Computed values

GLLB-SC predicts that MgTl2CdF6 (P4/mmm) (at 3 GPa) has a hole mass (harmonic mean over directions) of 1.992 m_e.